Simulation summary

| Compound | Symmetry | System | Method | Remark | Result |
|---|---|---|---|---|---|
| C3Ge2Si5 | #44 | (001) biaxial strain, ε = +3% | DFT (r2SCAN) | - | electronic density of states near the Fermi level (within about 0.2 eV) 0.066 states/eV per atom; average of the two in-plane principal stresses (tension taken as positive) 6.467 GPa |
| FeLuNiO4 | #160 | (0001) biaxial strain, ε = +1.2% | DFT (PBE) | doubtful | electronic density of states near the Fermi level (within about 0.2 eV) 0.677 states/eV per atom; spin polarisation of the electronic states near the Fermi level -74.77 % |